Simulation summary

When WOCl4 adsorbed on bare tungsten(110) (1.13 nm² supercell, gas pressure 10 Pa) is calculated with transition-state theory on rev-vdW-DF2//r²SCAN+rVV10 (remark: this method missed its lab check on desorption; the adsorbed molecule has a nearly broken bond), the log10 of the equilibrium fractional coverage by the intact molecule, ignoring reactions (250 °C) is 0.0.